Calculated properties

| Crystal | Space group | Method | Result |
|---|---|---|---|
| Ta2Nb3VC6 | P3m1 | MACE-MPA-0 (machine-learned potential) | volume 11.0 Å³/atom |
| Ag3Mo | Pmmm, #47 | PET-OMat-S (machine-learned potential) | lowest optical phonon at the zone centre (negative if imaginary) 64.95 cm⁻¹ |
| BiSn2SbSe5 | R3m, #160 | BEEF-vdW | density of states within about 0.2 eV of the Fermi level 0.099 states/eV per atom |
| Li2RbAsBr6 | R-3, #148 | r2SCAN | volume 32.6 Å³/atom |